Computed values

crystal & symmetry & case & theory & remark & result \\
\hline
Mo$_2$CrMn$_3$ & R$\bar{3}$m & - & r²SCAN & - & near-Fermi-level density of states (DOS, window half-width ≈ 0.4 eV) 1.245 states/eV per atom \\
Sr2MgPd4Sb3 & P-4m2 & neutral Sb vacancy (4-fold site), 30-atom cell, from the pure elements & r2SCAN+SOC & doubtful: it includes the strain energy of another functional's geometry & formation energy E$_f$ 3.64 eV \\
Ba$_2$Ta$_5$Nb$_3$O$_{12}$ & Fmmm & - & r2SCAN+rVV10 & doubtful: it includes the strain energy of another functional's geometry & formation energy per atom -2.73 eV atom⁻¹ \\
In3Al2P3Sb2 & Cm & (010) surface, 8.4 Å film & HSE & - & theoretical min. direct gap 1.923 eV \\